When Si: silicon with 2 O and 1 S added, and 1 Si removed, in charge state +2, structure ae7efd is calculated with PBEsol, the E_rel (start = 0) is -0.10 eV.